{"formula": "Na (111)/Bi2Te3 (0001)", "xc": "r²SCAN+rVV10", "remark": "this method failed a lab check: work of separation", "work of separation [J/m2]": 0.948}
{"formula": "LaBi (100)/GaS (0001)", "xc": "r²SCAN+rVV10", "remark": "this method failed a lab check: work of separation", "work of separation [J/m2]": 0.302}
{"formula": "Y3ZrN4", "sg": "Cmmm, orthorhombic", "xc": "DFT-r2SCAN", "first-step mass gain due to Al uptake [%]": 7.8}
{"formula": "In2AlN3", "sg": "Cmc2_1, orthorhombic", "xc": "an estimate of the branch point (r²SCAN)", "branch-point energy relative to the valence band maximum [eV]": 1.85}
{"formula": "amorphous Nb0.6Ga0.4O2.1–4H-SiC interface", "xc": "DFT-r2SCAN", "remark": "a learned potential made the glass", "density of the dielectric [g/cc]": 3.72, "ion-clamped dielectric constant of the insulator": 3.42}
{"formula": "SrY2O4 (100)/BiPO4 (0001) heterostructure", "xc": "r²SCAN+rVV10 with HSE06 band edges", "valence band offset of SrY2O4 with respect to BiPO4 [eV]": 0.634, "conduction band offset of SrY2O4 with respect to BiPO4 [eV]": 0.848}
{"formula": "Pb (100)–monolayer MoTe2 interface", "xc": "r²SCAN+rVV10", "rigid work of separation [J/m2]": 0.363, "vertical distance between the monolayer and the surface [Å]": 3.46, "contact work function [eV]": 3.98, "vacuum level change (sheet-covered minus bare surface) [eV]": 0.187}
{"formula": "BiSc0.25Al0.75O3/LaAlO3, coherently strained to (001)-oriented Sr0.5Pb0.5Ti0.75Ge0.25O3", "xc": "a dielectric-dependent hybrid + spin-orbit coupling", "valence band offset of BiSc0.25Al0.75O3 with respect to LaAlO3 [eV]": 0.912, "calculated energy gap of BiSc0.25Al0.75O3 [eV]": 2.91, "calculated energy gap of LaAlO3 [eV]": 5.36}
{"formula": "XeF4 (10-2)/CuInS2 (110)", "xc": "r²SCAN+rVV10", "work of separation [J/m2]": 2.41, "minimum interfacial distance [Å]": 1.88, "interface dipole [eV]": 1.93}
{"formula": "vertical Mg(OH)2/BiITe heterostructure of monolayers", "xc": "r²SCAN+rVV10 with HSE06 band edges", "conduction band offset of Mg(OH)2 with respect to BiITe [eV]": 3.60}
{"formula": "Cu (111)/BaTe2 (100)", "xc": "r²SCAN+rVV10", "minimum interfacial distance [Å]": 2.57, "interface dipole [eV]": 0.718}
{"formula": "CaF2 (110)/orthorhombic BaTiO3 (010)", "xc": "r²SCAN+rVV10", "work of separation [J/m2]": 1.02, "minimum interfacial distance [Å]": 2.23, "interface dipole [eV]": -0.998}
{"formula": "Sb (0001)/In6S7 (100)", "xc": "r²SCAN+rVV10", "minimum interfacial distance [Å]": 3.12, "interface dipole [eV]": -0.332}
{"formula": "I41/amd Mo2N(101) on P63mc GaN(11-20)", "xc": "r²SCAN+rVV10 with HSE06 band edges", "remark": "this method failed a lab check: a barrier's change between two metals on one substrate", "Ec − EF at the interface [eV]": 1.03, "EF − Ev at the interface [eV]": 2.17}
{"formula": "F-43m GaAs(110) on Pnma ScAlO3(100)", "xc": "r²SCAN+rVV10 with HSE06 band edges", "valence band offset of GaAs with respect to ScAlO3 [eV]": 3.44, "conduction band offset of GaAs with respect to ScAlO3 [eV]": -1.79}
{"formula": "Fm-3m Pt(100) on P-43m Cu3NbSe4(110), fit 4", "xc": "r²SCAN+rVV10 with HSE06 band edges", "remark": "this method failed a lab check: a barrier's change between two metals on one substrate", "Ec − EF at the interface [eV]": 0.909, "EF − Ev at the interface [eV]": 1.24}
{"formula": "gamma-Bi2Sn2O7", "xc": "DFT-r2SCAN", "bulk elastic modulus [GPa]": 176}
{"formula": "Pnma Co2Si(001) on R-3m RbSmO2(0001)", "xc": "r²SCAN+rVV10", "remark": "this method failed a lab check: work of separation", "work of separation [J/m2]": 0.449}
{"formula": "Cr2O3 (0001)/cubic CdS (111)B, lattice match 2", "xc": "r²SCAN+rVV10", "work of separation [J/m2]": 1.07, "minimum interfacial distance [Å]": 2.21, "interface dipole [eV]": -0.390}
{"formula": "Pnma SnS(100) on P63/mmc SrIn2P2(0001), fit 2", "xc": "r²SCAN+rVV10 with HSE06 band edges", "valence band offset of SnS with respect to SrIn2P2 [eV]": -0.693, "conduction band offset of SnS with respect to SrIn2P2 [eV]": -0.467}
{"formula": "Ni3S2 (01-12)/Ba3In2O6 (001), lattice match 2", "xc": "r²SCAN+rVV10", "minimum interfacial distance [Å]": 1.82, "interface dipole [eV]": 2.21}
{"formula": "Im-3m Na(100) on Pm-3m Fe4N(100)", "xc": "r²SCAN+rVV10", "work of separation [J/m2]": 1.29, "minimum interfacial distance [Å]": 2.95, "ΔΦ (Na relative to Fe4N) [eV]": -1.51}
{"formula": "Ru (10-10)/TiN (100)", "xc": "r²SCAN+rVV10", "work of separation [J/m2]": 3.06, "minimum interfacial distance [Å]": 2.10, "ΔΦ (Ru relative to TiN) [eV]": 1.95}
{"formula": "Ibam Ba2ZnAs2(010) on I41/a HfGeO4(112), fit 2", "xc": "r²SCAN+rVV10 with HSE06 band edges", "valence band offset of Ba2ZnAs2 with respect to HfGeO4 [eV]": 2.42, "conduction band offset of Ba2ZnAs2 with respect to HfGeO4 [eV]": -2.71}